{"compound": "gas-phase reaction As(OEt)3 + H2O → As(OH)(OEt)2 + EtOH", "method": "CCSD(T)//PBE0-D3(BJ)", "remark": "not checked against measurements", "reaction enthalpy at 298 K [kJ/mol]": 5.6}
{"compound": "bare C54-TiSi2(001) versus amorphous SiO2 with 4.1 OH per nm²", "system": "initial uptake of tricarbonyl(trimethylenemethane)ruthenium after the inhibitor (dimethylamino)trimethylsilane (100 Pa; a full layer wherever it stays), precursor at 10 Pa", "method": "transition-state theory on optB88-vdW//r²SCAN+rVV10 (no better than guessing on published processes)", "remark": "r2SCAN+rVV10 missed its lab check on sticking probabilities; first steps on ideal surfaces, not a film's selectivity; one patch of a glass that a learned potential made; the limits are for a further step that takes 1 s or no time; the reference surface relaxed to a lower form; the slab has a lower form; this approach missed its lab check on selectivity; uptake on SiO2 is rough; uptake on TiSi2(001) is rough", "lower limit of log10 of the uptake rate on TiSi2(001) over that on SiO2 (150 °C)": 24.0, "lower limit of log10 of the uptake rate on TiSi2(001) over that on SiO2 (250 °C)": 16.8, "upper limit of log10 of the uptake rate on TiSi2(001) over that on SiO2 (150 °C)": 36.4, "upper limit of log10 of the uptake rate on TiSi2(001) over that on SiO2 (250 °C)": 31.6}
{"compound": "clean m-ZrO2(-111)", "system": "Cl atom (in Cl2Hf; bonded to Hf) of the adsorbed product of the step HfCl3* → HfCl2* + Cl* (earlier: HfCl4 dissociates at its bond to Cl), adsorbate coverage of 0.75 per nm²", "method": "r²SCAN+rVV10", "remark": "the product may have lower forms", "bond length Cl-Hf [Å]": 2.33, "height above the adsorbate-free surface's top heavy atom [Å]": 3.1}
{"compound": "amorphous 1:4:1 indium-gallium-zinc oxide", "system": "Ga atom (neighbours O at 1.87, 1.88, 1.90, 2.01 and 2.21 Å; nearest metal Ga at 3.08 Å; 4.47 Å from the defect) at an O vacancy (charge +1; the missing O was bonded to 1 In and 2 Ga; nearest metals Ga at 1.8 Å, Ga at 2.0 Å, In at 3.1 Å, Ga at 3.2 Å and Zn at 3.3 Å)", "method": "HSE06 on r²SCAN geometries", "remark": "a learned potential made the glass; this form is never the stable one in HSE06", "net s spin on the atom (in its PAW sphere) [electrons]": 0.004, "net p spin on the atom (in its PAW sphere) [electrons]": 0.002, "net d spin on the atom (in its PAW sphere) [electrons]": 0.001}
{"compound": "monoclinic HfO2", "space_group": "P21/c", "system": "Al on Hf's site next to interstitial H, charge 0, C1 symmetry", "method": "RPBE at r²SCAN's lattice", "bond length H-O (at the defect) [Å]": 0.981, "distance H···O (to the nearest acceptor that the defect's H faces) [Å]": 1.964, "mean distance from Al to 3 O neighbours (for the defect's Al) [Å]": 1.907}
{"compound": "gaseous C6F4 (SMILES Fc1c#cc(F)c(F)c1F)", "method": "ωB97M-V//ωB97X-D3(BJ)", "remark": "not checked against measurements", "adiabatic ionization energy [eV]": 9.75}
{"compound": "elementary step CH2CH* → CH2* + CH* on Ni-terminated δ-phase Ni2Si(100) (b < a < c setting)", "method": "harmonic transition-state theory on optB88-vdW//rev-vdW-DF2", "remark": "the same calculation in rev-vdW-DF2 missed its lab check on barriers", "log10 of the forward rate constant in s⁻¹ (200 °C)": -1.1, "log10 of the forward rate constant in s⁻¹ (300 °C)": 1.3, "log10 of the forward rate constant in s⁻¹ (400 °C)": 3.1, "log10 of the backward rate constant in s⁻¹ (300 °C, per site at unit coverages)": 7.9}
{"compound": "F/NH-terminated β-Si3N4(0001) surface (6.0 F and 6.0 NH per nm²) after replacement of 2.0 N atoms per nm² with 3 F each", "system": "removal of one surface atom as SiF4(g), periodic surface cell, 1.50 nm² in area", "method": "r²SCAN+rVV10", "remark": "not checked against measurements; a rebuilt layer, which a real surface needn't reach; an upper bound", "removal energy (at the easiest site found, with any ligands taken from the surface) [eV]": 3.85}
{"compound": "rutile TiO2", "space_group": "P42/mnm", "system": "Ag on Ti's site, net spin 0 μB at charge +1 and 1 μB at charge 0", "method": "HSE06 + one-dimensional multiphonon theory", "remark": "the same atoms are lower as another defect; depends on the cell's size; from an extrapolated curve; other routes probably dominate; such values missed their lab check badly, and real capture can be far faster", "direct multiphonon capture cross-section at 300 K (electron capture at charge +1) [cm²]": 1.1e-23, "direct multiphonon capture cross-section at 150 K (electron capture at charge +1) [cm²]": 1.3e-24, "direct multiphonon capture cross-section at 450 K (electron capture at charge +1) [cm²]": 1.1e-22, "direct multiphonon capture coefficient at 300 K (electron capture at charge +1) [cm³/s]": 1.4e-16, "activation energy of the capture cross-section near 300 K (electron capture at charge +1) [eV]": 0.13}
{"compound": "gas-phase dissociative ionization e⁻ + SnH2(OMe)2 → SnH2(OMe)⁺ + OCH3 + 2 e⁻", "method": "r²SCAN-D4//ωB97X-D3(BJ)", "remark": "not checked against measurements", "thermochemical threshold energy at 0 K [eV]": 10.47}
{"compound": "gaseous V(OH)", "system": "name: hydroxovanadium", "method": "ωB97M-V without VV10//ωB97X-D3(BJ)", "remark": "not checked against measurements", "mean static electronic polarizability [Å³]": 12.0}
{"compound": "the aqueous cleavage of the Si-Si bond of SiH(GeH3)2-SiH3 (a cluster model of SiGe) by HF", "system": "3 further explicit waters, etchant at 1 mol/L, direct path with no adduct", "method": "ωB97M-V/SMD//B3LYP-D4", "remark": "this method missed its lab check", "Gibbs energy of the reactant complex relative to the separated reactants (25 °C) [kJ/mol]": 29.6, "Gibbs energy of the transition state relative to the separated reactants (Si-F forms, Si-Si breaks and 3 H transfers, 25 °C) [kJ/mol]": 119.0, "Gibbs energy of the product complex relative to the separated reactants (25 °C) [kJ/mol]": -43.9}
{"compound": "hydrogenated silicon nitride glass (SiN:H, H atomic fraction 20%) represented by Si44N62H26", "system": "reaction Si-N + NH3 → Si-NH2 + H-N of one molecule with one Si-N bond, initial state with the molecule next to one typical site: 1.75 Å bond, target Si with 4 N neighbors, leaving N with 3 Si neighbors, angles to the bond 116° and 125°", "method": "r²SCAN+rVV10", "remark": "the glass is a bond-switching model", "Bader charge of the attacked Si [e]": 3.13, "Bader charge of the leaving N [e]": -2.33, "Bader charge of the molecule's N [e]": -1.26, "Bader charge of the transferred H [e]": 0.41}
{"compound": "bare Si(001)-2×1 surface", "system": "reaction SiH3CH3(g) → SiH2CH3* + H* (dissociative adsorption) at neighbouring atoms of two dimers in one row (bare Si and bare Si), slab model with a 2.36 nm² lateral cell", "method": "r²SCAN+rVV10", "remark": "not checked against measurements; a state with two lone dangling bonds may have a lower, spin-polarized form", "reaction energy (from the separated reactants to the product) [eV]": -2.19}
{"compound": "C substituting for O in an orthorhombic Hf0.5Zr0.5O2 stack between TiN(111) electrodes with 5.6 nm⁻² excess O", "system": "6.3×10¹³ defects/cm² in orthorhombic Hf0.5Zr0.5O2, on sites bonded to 2 Hf and 1 Zr, 6.7 Å from the electrode's outermost atomic layer at interface 1", "method": "LAK", "remark": "one site in one model; the oxide holds a little charge at the Fermi level", "charge state at the electrode's Fermi level [e]": -2}
{"compound": "gaseous SiMe2I", "system": "name: iododimethylsilicon", "method": "ωB97M-V//ωB97X-D3(BJ)", "Si 3p share of the orbital emptied by vertical ionization [%]": 52, "I 5p share of the orbital emptied by vertical ionization [%]": 17, "Si 3s share of the orbital emptied by vertical ionization [%]": 13, "C 2p share of the orbital emptied by vertical ionization [%]": 7, "H 1s share of the orbital emptied by vertical ionization [%]": 6, "root-mean-square radius of the orbital emptied by vertical ionization [Å]": 1.9}
{"compound": "dissociation of adsorbed MoF2 into adsorbed MoF and F on Mo(321)", "method": "harmonic transition-state theory on optB88-vdW//rev-vdW-DF2", "remark": "the same calculation in rev-vdW-DF2 missed its lab check on barriers", "log10 of the forward rate constant in s⁻¹ (200 °C)": 12.5, "log10 of the forward rate constant in s⁻¹ (300 °C)": 12.5, "log10 of the forward rate constant in s⁻¹ (400 °C)": 12.5, "log10 of the backward rate constant in s⁻¹ (300 °C, per site at unit coverages)": 6.2}
{"compound": "amorphous In-Zn oxide (In:Zn = 1:5)", "system": "O atom (bonded to 1 In and 3 Zn; 3.90 Å from the defect) at an O vacancy (charge +2; the missing O was bonded to 3 In; nearest metals In at 2.1 Å, In at 2.3 Å, In at 2.9 Å, Zn at 2.9 Å and Zn at 3.1 Å)", "method": "DFT (r2SCAN)", "remark": "not checked against measurements; a learned potential made the glass; includes a lasting rearrangement of the glass; without the cell's charged background, about 0.2 eV higher per unit of positive charge; with the core hole its sign may differ", "initial-state O 1s binding-energy shift (relative to its element's mean in the defect-free film) [eV]": -0.17, "initial-state O 1s binding-energy shift (relative to the same atom without the defect) [eV]": -0.35}
{"compound": "L12 CuAu3", "system": "cell and coordinates from the r²SCAN meta-GGA", "method": "DFT (r2SCAN)", "product ρλ of resistivity and mean free path (constant mean free path) [×10⁻¹⁶ Ω m²]": 10.2}
{"compound": "bare GaN(10-10)", "system": "etch step (*Cl)2(*N)GaCl → the surface without it + GaCl3(g) (GaCl3 leaving; once the site has reacted with 3 Cl2), 0.99 nm² cell", "method": "HSE06-D3(BJ)//r²SCAN+rVV10", "remark": "not checked against measurements", "reaction energy (to the separated products) [eV]": 2.09, "desorption energy of the gaseous product [eV]": 3.22}
{"compound": "Ga1 In1 O4 Zn1", "space_group": "P2/m, monoclinic", "system": "H_{i}-N_{O} complex, Ga and Zn ordered in rows, charge 0, on the O site with 2 Ga at 1.90 Å and 2 Zn at 1.99 to 2.34 Å, atom: O with 1 Ga at 1.99 Å and 3 In at 2.19 to 2.28 Å, 2.2 Å from the defect", "method": "HSE06 ΔSCF on r²SCAN geometries", "remark": "such values missed their lab check", "core-level O 1s binding-energy shift (relative to the same site in the perfect crystal) [eV]": -0.21, "core-level O 1s binding-energy shift (relative to the mean over O's sites in the perfect crystal) [eV]": -0.30}
{"compound": "silicon-rich hydrogenated amorphous silicon nitride (SiN:H) with 13% H (modelled as Si52N56H16)", "system": "one H2O molecule, at one cell's bottleneck, in a ring of 8 Si and 6 N atoms, centred 1.73 Å from the nearest atom of the undisturbed glass, closest contact H to H 1.19 Å", "method": "r²SCAN+rVV10", "remark": "not checked against measurements; the glass is a bond-switching model; for the intact gas, which may also react with the glass", "barrier to permeation (highest point of the easiest path through the glass, relative to the free gas) [eV]": 4.20, "barrier to diffusion (highest point of the easiest path through the glass, relative to the lowest site) [eV]": 4.82, "zero-point correction to the barrier to permeation [eV]": 0.08}
{"compound": "wurtzite ZnO", "system": "Vac_{O}-N_{O} complex, charge +2, spin 1/2, about Cs symmetry, nucleus: O with 4 Zn at 1.89 to 2.01 Å, 3.24 Å from the atom with the most spin, mean of 2 alike", "method": "r²SCAN on HSE06 geometries", "remark": "in a test radical the isotropic part was over 25% off the all-electron value", "isotropic ¹⁷O hyperfine coupling a [MHz]": -1.36, "axial ¹⁷O hyperfine coupling b (A∥ = a + 2b) [MHz]": -3.17}
{"compound": "TiSi2", "space_group": "Fddd", "system": "Si vacancy, with a the shortest axis and c the longest", "method": "LAK + defect scattering theory", "remark": "not checked against measurements", "residual resistivity in the dilute limit (averaged over directions) [μΩ cm per at.%]": 28.5}
{"compound": "a-In2O3", "system": "In atom (bonded to 5 O and 1 H; to 6 O without the defect; 2.17 Å from the defect) at an O vacancy holding one H (charge +1; as H on metal; the missing O was bonded to 4 In; nearest metals In at 2.2 Å, In at 2.2 Å, In at 2.4 Å, In at 2.6 Å and In at 3.6 Å)", "method": "DFT (r2SCAN)", "remark": "not checked against measurements; a learned potential made the glass; includes a lasting rearrangement of the glass; without the cell's charged background, about 0.2 eV higher per unit of positive charge; with the core hole its sign may differ", "initial-state In 1s binding-energy shift (relative to its element's mean in the defect-free film) [eV]": 0.58, "initial-state In 1s binding-energy shift (relative to the same atom without the defect) [eV]": 0.53}
{"compound": "diamond-cubic Ge", "system": "Pd_{Ge}, electrically neutral, 1x10^20 defects/cc", "method": "PBEsol (partly with r²SCAN force constants) + T-matrix and Boltzmann transport", "remark": "the same calculation in r2SCAN missed its lab check; the change in the bonds probably reaches beyond the atoms calculated; rough, as its electronic state depends on the k-points; the host's gap nearly or wholly closes in this functional; rough, as an atom is too loosely held to be harmonic; the force constants are rough", "reduction of the lattice thermal conductivity at 300 K [%]": 70, "added thermal resistivity at 300 K [m K/kW]": 48}
{"compound": "interstitial H near the interface of nitrided SiO2 on the polar faces of 4H-SiC", "system": "1.0 Å into the amorphous SiO2 from interface 2, the C face, (000-1), of 4H-SiC against nitrided SiO2, bonded to 1 O at charge +1, bonded to 1 O at charge -1", "method": "DFT (r2SCAN)", "remark": "one site in one model; the H stays a proton, with its electrons on the stack's own atoms; the same calculation in HSE06 missed its lab check", "transition level above valence band of 4H-SiC (+1/0) [eV]": 0.19, "transition level above valence band of 4H-SiC (0/-1) [eV]": 1.03}
{"compound": "surface reaction Me-amd(ads) + CH3OH(ads) → HMe-amd(ads) + CH3O(ads) on Ni(111)", "system": "HMe-amd: N,N'-dimethylacetamidine, Me-amd: N,N'-dimethylacetamidinate", "method": "rev-vdW-DF2", "O-H distance in the transition state (breaking bond) [Å]": 1.25, "N-H distance in the transition state (forming bond) [Å]": 1.26, "magnitude of the transition state's imaginary frequency (rigid slab) [cm-1]": 923, "net Bader charge on the adsorbate in the transition state [e]": -0.73, "zero-point correction to the forward barrier [eV]": -0.14}
{"compound": "reaction SiF3(OSi(OSiH3)3) + H2O = SiF3(OH) + Si(OH)(OSiH3)3 (aqueous, as written)", "system": "1 M in pure H2O, no dissociation, no explicit solvent waters", "method": "ωB97M-V/C-PCM//B3LYP-D4", "remark": "checked against only a few measurements", "Gibbs energy of reaction at 25 °C [kJ/mol]": -4.5}
{"compound": "aqueous [Ta(SO3)(OH)3(H2O)]", "system": "distorted octahedral, singlet, ligand bound by 2 O; ligand, in any protonation state: sulfite", "method": "ωB97M-V/SMD//B3LYP-D4 with no outer waters", "intrinsic atomic orbital charge on Ta [e]": 1.98, "intrinsic atomic orbital charge on the SO3 ligand [e]": -1.15, "mean intrinsic atomic orbital charge per hydroxide ligand [e]": -0.34, "intrinsic atomic orbital charge on the water ligand [e]": 0.18, "intrinsic atomic orbital charge on the most positive H [e]": 0.444}
{"compound": "O interstitial in a metal–insulator–metal stack of amorphous Al2O3 with Pt(111) electrodes", "system": "interface #2, 1.5 Å from the electrode's outermost atomic layer, 9.9×10¹³/cm²", "method": "hybrid DFT (HSE06)", "remark": "one site in one model; includes a wider rearrangement of the stack; run without spin; not checked against measurements", "formation energy at the electrode's Fermi level (against O2 molecules) [eV]": -1.16}
{"compound": "amorphous In-Ga-Zn oxide (In:Ga:Zn = 1:1:4)", "system": "Ga atom (with a share of the trapped electrons; neighbours O at 1.83, 1.90 and 1.95 Å; nearest metal Zn at 2.44 Å; 2.75 Å from the defect) at an O vacancy holding one H (charge -1; as H on metal; the missing O was bonded to 2 Ga and 1 Zn; nearest metals Ga at 1.8 Å, Zn at 1.9 Å, Ga at 2.7 Å, Ga at 3.1 Å and Ga at 3.4 Å)", "method": "DFT (r2SCAN)", "remark": "a learned potential made the glass; it may ionize in a larger cell; metals trap two of the electrons, and in HSE06 such forms are almost never as stable as charge +1", "gain of s electrons in the atom's sphere (relative to the same atom without the defect)": 0.11}